We ran HISS on Ge_Si near the SiO2/Si3N4 interface (a-SiO2 side, 0.9 Å from interface 2, local coordination 1 N + 3 O) (remark: one site in one model; a metastable level in HSE06; the same calculation in HSE06 missed its lab check) and found that its thermodynamic transition level ε(0/-1) relative to the valence band maximum of amorphous Si3N4 is 3.96 eV and its thermodynamic transition level ε(-1/-2) relative to the valence band maximum of amorphous Si3N4 is 3.68 eV.